DFT results

Within r2SCAN, Pd6Zn2B [No. 225] is found to have an optical reflectivity R at 450 nm of 59 %, an optical reflectivity R at 550 nm of 68 %, an optical reflectivity R at 633 nm of 69 % and an optical reflectivity R at 650 nm of 68 %.
Within r2SCAN, WMnPt2 [No. 123] is found to have an optical reflectivity R at 450 nm of 58 %, an optical reflectivity R at 550 nm of 57 %, an optical reflectivity R at 633 nm of 59 % and an optical reflectivity R at 650 nm of 60 %.
Within r2SCAN, Ag2AuF8 [No. 12] is found to have an optical reflectivity R at 450 nm of 34 %, an optical reflectivity R at 550 nm of 62 %, an optical reflectivity R at 633 nm of 48 % and an optical reflectivity R at 650 nm of 48 %.
SrInSn4 [No. 216] was studied in r2SCAN, where its optical reflectivity R at 450 nm equals 75 %, its optical reflectivity R at 550 nm equals 74 %, its optical reflectivity R at 633 nm equals 76 % and its optical reflectivity R at 650 nm equals 77 %.
Within r2SCAN, CaScTaIr2 [No. 119] is found to have an optical reflectivity R at 450 nm of 41 %, an optical reflectivity R at 550 nm of 45 %, an optical reflectivity R at 633 nm of 44 % and an optical reflectivity R at 650 nm of 45 %.
CaLa [No. 164] was studied in r2SCAN, where its optical reflectivity R at 450 nm equals 58 %, its optical reflectivity R at 550 nm equals 64 %, its optical reflectivity R at 633 nm equals 62 % and its optical reflectivity R at 650 nm equals 62 %.
Within r2SCAN, Ti4Ru3Rh [No. 47] is found to have an optical reflectivity R at 450 nm of 61 %, an optical reflectivity R at 550 nm of 55 %, an optical reflectivity R at 633 nm of 55 % and an optical reflectivity R at 650 nm of 55 %.
LaMgCuAg [No. 216] was studied in r2SCAN, where its optical reflectivity R at 450 nm equals 47 %, its optical reflectivity R at 550 nm equals 57 %, its optical reflectivity R at 633 nm equals 63 % and its optical reflectivity R at 650 nm equals 62 %.
Co3RuAl4 [No. 123] was studied in r2SCAN, where its optical reflectivity R at 450 nm equals 41 %, its optical reflectivity R at 550 nm equals 50 %, its optical reflectivity R at 633 nm equals 52 % and its optical reflectivity R at 650 nm equals 51 %.
Within r2SCAN, Ca2YRh9 [No. 166] is found to have an optical reflectivity R at 450 nm of 63 %, an optical reflectivity R at 550 nm of 66 %, an optical reflectivity R at 633 nm of 68 % and an optical reflectivity R at 650 nm of 68 %.
SrPd3AuIn [No. 187] was studied in r2SCAN, where its optical reflectivity R at 450 nm equals 53 %, its optical reflectivity R at 550 nm equals 58 %, its optical reflectivity R at 633 nm equals 58 % and its optical reflectivity R at 650 nm equals 57 %.
Within r2SCAN, La3Zn8Al3 [No. 71] is found to have an optical reflectivity R at 450 nm of 61 %, an optical reflectivity R at 550 nm of 63 %, an optical reflectivity R at 633 nm of 62 % and an optical reflectivity R at 650 nm of 62 %.
Within r2SCAN, NiPS [No. 198] is found to have an optical reflectivity R at 450 nm of 47 %, an optical reflectivity R at 550 nm of 43 %, an optical reflectivity R at 633 nm of 40 % and an optical reflectivity R at 650 nm of 40 %.
Y4GaC2S [P-6m2] was studied in r2SCAN, where its optical reflectivity R at 450 nm equals 26 %, its optical reflectivity R at 550 nm equals 40 %, its optical reflectivity R at 633 nm equals 42 % and its optical reflectivity R at 650 nm equals 42 %.
RhPt5Cu2 [Pbam] was studied in r2SCAN, where its optical reflectivity R at 450 nm equals 69 %, its optical reflectivity R at 550 nm equals 74 %, its optical reflectivity R at 633 nm equals 75 % and its optical reflectivity R at 650 nm equals 76 %.
Within r2SCAN, CaFeRuB2 [No. 119] is found to have an optical reflectivity R at 450 nm of 33 %, an optical reflectivity R at 550 nm of 37 %, an optical reflectivity R at 633 nm of 40 % and an optical reflectivity R at 650 nm of 41 %.
Within r2SCAN, Sc8CAs3Se4 [R-3m] is found to have an optical reflectivity R at 450 nm of 34 %, an optical reflectivity R at 550 nm of 34 %, an optical reflectivity R at 633 nm of 32 % and an optical reflectivity R at 650 nm of 32 %.
ordered Zr0.5Ti0.5 [No. 38] was studied in r2SCAN, where its optical reflectivity R at 450 nm equals 59 %, its optical reflectivity R at 550 nm equals 59 %, its optical reflectivity R at 633 nm equals 59 % and its optical reflectivity R at 650 nm equals 60 %.
Pd8AgSb2 [No. 71] was studied in r2SCAN, where its optical reflectivity R at 450 nm equals 55 %, its optical reflectivity R at 550 nm equals 61 %, its optical reflectivity R at 633 nm equals 63 % and its optical reflectivity R at 650 nm equals 64 %.
Within r2SCAN, PdPt2Be3 [P-3m1] is found to have an optical reflectivity R at 450 nm of 46 %, an optical reflectivity R at 550 nm of 51 %, an optical reflectivity R at 633 nm of 56 % and an optical reflectivity R at 650 nm of 57 %.
Within r2SCAN, Y2PdGa [No. 123] is found to have an optical reflectivity R at 450 nm of 44 %, an optical reflectivity R at 550 nm of 52 %, an optical reflectivity R at 633 nm of 55 % and an optical reflectivity R at 650 nm of 55 %.
Sr2Pd6ZnSi [No. 12] was studied in r2SCAN, where its optical reflectivity R at 450 nm equals 53 %, its optical reflectivity R at 550 nm equals 51 %, its optical reflectivity R at 633 nm equals 52 % and its optical reflectivity R at 650 nm equals 51 %.
Within r2SCAN, Ac4AgO7 [No. 12] is found to have an optical reflectivity R at 450 nm of 12 %, an optical reflectivity R at 550 nm of 14 %, an optical reflectivity R at 633 nm of 12 % and an optical reflectivity R at 650 nm of 12 %.
Within r2SCAN, DyTc2 [No. 194] is found to have an optical reflectivity R at 450 nm of 62 %, an optical reflectivity R at 550 nm of 63 %, an optical reflectivity R at 633 nm of 65 % and an optical reflectivity R at 650 nm of 65 %.